formula; case; method; remark; ΔE_seg(Be) relative to the middle of the film, < 0 if favorable [eV per Be]
free-standing (001) slab of polar orthorhombic (Pca21) HfO2 with 6 cation layers; c as the polar axis, (1×2) cell, adsorbates: 2 OH⁻ (positive face) and 2 H⁺ (negative face), defects per 52 Å² cell: 1 Be_Hf and 1 V_O, dopant site: outermost cation layer at the negative polar face; r2SCAN+rVV10; "this method missed its lab check; includes a lasting rearrangement of the host; includes a rearrangement of a face with the dopants in the middle"; -1.411